{"formula": "Ga8Zn4Mn", "sg": "Immm", "xc": "DFT (PBEsol)", "remark": "doubtful: the cell and its end members may not have kept one structure", "mixing enthalpy with respect to Im-3 MnGa12 and Im-3 MnZn12 [meV atom⁻¹]": 0.763}
{"formula": "AlB2-type TaB2", "sg": "P6/mmm", "case": "Au substituting for Ta, 1 in 24", "xc": "r2SCAN+SOC", "remark": "doubtful: it includes the strain energy of another functional's geometry", "substitution energy [eV]": 5.23}
{"formula": "Cu2MgSiSSe3", "sg": "Cm", "xc": "HSE06 hybrid DFT", "shortest interatomic contact [Å]": 2.150}
{"formula": "PtRu6Nb5 (001)", "sg": "Immm", "case": "6.3 Å film", "xc": "r2SCAN meta-GGA", "D(E) averaged from about 0.2 eV below to about 0.2 eV above E_F [states/eV per atom]": 1.026}